DD-PBE0 on HSE06 geometries predicts that Ge on Ga's site next to interstitial O in β-Ga2O3 (space group C2/m) (charge 0, spin 1/2, on the Ga site with 4 O at a mean 1.84 Å, about C1 symmetry, nucleus: O with 3 Ga at 1.86 to 1.95 Å and 1 O at 2.00 Å, 2.0 Å from the atom with the most spin) (remark: this charge is never the stable one) has an isotropic ¹⁷O HFCC of -85.6 MHz, an anisotropic ¹⁷O hyperfine coupling constant b (A∥ = a + 2b) of -55.8 MHz, a ¹⁷O quadrupolar coupling constant CQ of -1.18 MHz and a net unpaired spin inside the atomic Voronoi polyhedron of 0.323 electrons.
r²SCAN on HSE06 geometries gives the (Zr_La–H_i) defect complex in hexagonal lanthanum oxide (charge +1, spin 1/2, about C1 symmetry, nucleus: O with 1 Zr at 2.17 Å and 3 La at 2.48 to 2.57 Å, 2.52 Å from the atom with the most spin) (remark: this charge is never the stable one; in a test radical the isotropic part was over 25% off the all-electron value) an isotropic ¹⁷O HFCC of -13.1 MHz and an anisotropic ¹⁷O hyperfine coupling constant b (A∥ = a + 2b) of -4.42 MHz.
r²SCAN on HSE06 geometries predicts that W on Hf's site next to interstitial H in monoclinic HfO2 (space group P21/c) (charge -1, spin 1, about C1 symmetry, nucleus: O with 2 Hf at 2.04 to 2.06 Å and 1 W at 2.18 Å, 2.18 Å from the atom with the most spin) (remark: in a test radical the isotropic part was over 25% off the all-electron value) has an isotropic ¹⁷O HFCC of -5.12 MHz and an anisotropic ¹⁷O hyperfine coupling constant b (A∥ = a + 2b) of -1.34 MHz.
PBEsol on HSE06 geometries predicts that vanadium (V, which isn't a vacancy) on Zr's site in monoclinic ZrO2 (space group P21/c) (charge -1, spin 1, about C1 symmetry, nucleus: O with 1 V at 2.02 Å and 2 Zr at 2.03 to 2.13 Å, 2.02 Å from the atom with the most spin) has an isotropic ¹⁷O HFCC of 2.05 MHz, an anisotropic ¹⁷O hyperfine coupling constant b (A∥ = a + 2b) of -1.23 MHz, a ¹⁷O quadrupolar coupling constant CQ of -1.23 MHz and a net unpaired spin inside the atomic Voronoi polyhedron of 0.014 electrons.
r²SCAN on HSE06 geometries predicts that Sc on Hf's site next to a vacancy of O in HfZrO4 (space group Pc) (polar orthorhombic phase, Hf and Zr in alternate (001) planes, charge +2, spin 1/2, on the O site with 2 Hf and 1 Zr at a mean 2.11 Å, about C1 symmetry, nucleus: O with 2 Hf at 2.14 to 2.21 Å and 2 Zr at 2.20 to 2.22 Å, 2.72 Å from the atom with the most spin) (remark: in a test radical the isotropic part was over 25% off the all-electron value) has an isotropic ¹⁷O HFCC of -1.84 MHz and an anisotropic ¹⁷O hyperfine coupling constant b (A∥ = a + 2b) of -3.69 MHz.
DD-PBE0 on HSE06 geometries gives the (N_O–Zn_Al) defect complex in α-alumina (charge 0, spin 1, about C1 symmetry, nucleus: O with 3 Al at 1.83 to 1.93 Å and 1 Zn at 2.14 Å, 2.68 Å from the atom with the most spin) an isotropic ¹⁷O HFCC of -9.17 MHz, an anisotropic ¹⁷O hyperfine coupling constant b (A∥ = a + 2b) of -5.82 MHz, a ¹⁷O quadrupolar coupling constant CQ of 2.17 MHz and a net unpaired spin inside the atomic Voronoi polyhedron of 0.064 electrons.
PBEsol on HSE06 geometries gives the Pd_Ti defect in rutile (titanium dioxide) (charge -1, spin 1/2, about D2h symmetry, nucleus: O with 2 Ti at 1.86 to 1.87 Å and 1 Pd at 2.11 Å, 2.11 Å from the atom with the most spin, mean of 2 alike) an isotropic ¹⁷O HFCC of -74.3 MHz, an anisotropic ¹⁷O hyperfine coupling constant b (A∥ = a + 2b) of -9.65 MHz, a ¹⁷O quadrupolar coupling constant CQ of -3.76 MHz and a net unpaired spin inside the atomic Voronoi polyhedron of 0.076 electrons.
DD-PBE0 on HSE06 geometries gives the (N_O–Zn_Sn) defect complex in rutile tin dioxide (charge 0, spin 1/2, about C1 symmetry, nucleus: O with 3 Sn at 2.05 to 2.08 Å, 2.8 Å from the atom with the most spin) an isotropic ¹⁷O HFCC of -9.15 MHz, an anisotropic ¹⁷O hyperfine coupling constant b (A∥ = a + 2b) of -4.67 MHz, a ¹⁷O quadrupolar coupling constant CQ of 6.45 MHz and a net unpaired spin inside the atomic Voronoi polyhedron of 0.025 electrons.
HSE06 hybrid DFT gives the (N_O–Na_Zn) defect complex in zinc oxide (ZnO) (charge -1, spin 1/2, about C3v symmetry, nucleus: O with 4 Zn at 1.96 to 1.99 Å, 3.29 Å from the atom with the most spin, mean of 6 alike) an isotropic ¹⁷O HFCC of 1.81 MHz, an anisotropic ¹⁷O hyperfine coupling constant b (A∥ = a + 2b) of -0.20 MHz, a ¹⁷O quadrupolar coupling constant CQ of -0.35 MHz, an asymmetry parameter η of 0.52, a net unpaired spin inside the atomic Voronoi polyhedron of -0.001 electrons and an atomic p spin population ρp (PAW sphere) of -0.001 electrons.
HSE06 hybrid DFT predicts that F on O's site next to interstitial H in MgO (space group Fm-3m) (charge +1, spin 1/2, about C3v symmetry, nucleus: O with 1 H at 1.92 Å and 6 Mg at 2.08 to 2.16 Å, 1.92 Å from the atom with the most spin, mean of 3 alike) (remark: this charge is never the stable one) has an isotropic ¹⁷O HFCC of -78.0 MHz, an anisotropic ¹⁷O hyperfine coupling constant b (A∥ = a + 2b) of -22.0 MHz, a ¹⁷O quadrupolar coupling constant CQ of -0.99 MHz, an asymmetry parameter η of 0.37, a net unpaired spin inside the atomic Voronoi polyhedron of 0.130 electrons and a s contribution to the site's PAW-sphere spin magnetisation of 0.010 electrons.
r²SCAN on HSE06 geometries predicts that the (La_Hf–Y_Hf) defect complex in hafnium silicate (HfSiO4) (space group I41/amd) (charge 0, spin 1, about C1 symmetry, nucleus: O with 1 Si at 1.66 Å and 2 Hf at 2.18 to 2.29 Å, 2.26 Å from the atom with the most spin) (remark: the defect's images may have set the spin's place; in a test radical the isotropic part was over 25% off the all-electron value) has an isotropic ¹⁷O HFCC of -31.0 MHz and an anisotropic ¹⁷O hyperfine coupling constant b (A∥ = a + 2b) of -26.3 MHz.
DD-PBE0 on HSE06 geometries predicts that the (S_O–O_i) defect complex in alpha-quartz silica (charge +1, spin 1/2, about C1 symmetry, nucleus: O with 2 Si at 1.61 to 1.62 Å, 3.2 Å from the atom with the most spin) has an isotropic ¹⁷O HFCC of -7.43 MHz, an anisotropic ¹⁷O hyperfine coupling constant b (A∥ = a + 2b) of -1.85 MHz, a ¹⁷O quadrupolar coupling constant CQ of -5.44 MHz and a net unpaired spin inside the atomic Voronoi polyhedron of 0.014 electrons.